Computed values

| Formula | System | Theory | Remark | in-plane IR intensity per cell (x + y) [km/mol] |
|---|---|---|---|---|
| (101) surface of α-cristobalite SiO2 with 4.9 Q³ silanols/nm² | band of the bend of OH bonded to Hf and Si (the higher in wavenumber of 2 such; one mode per cell) at the reacting site after the step O-Hf(C5H5)(OH)2* + H2O → O-Hf(OH)3* + CpH (earlier: HfCp(NMe2)3 binds at O-H and loses NMe2 as HNMe2, then H2O replaces the grafted group's NMe2 with OH, releasing HNMe2 (twice)), 1.6 nm² cell | PBEsol | not checked against measurements; the product may have lower forms; rough, from few k-points | 180 |